DFT results

compound; theory; remark; standard reduction potential vs. SHE [V]
aqueous half-reaction [RuF(H2O)5]²⁺ + e⁻ ⇌ [RuF(H2O)5]⁺; PBE0-D3(BJ)/SMD//B3LYP-D4 with 12 explicit outer waters; the method's mean absolute error on like measurements is 0.19 V; -0.01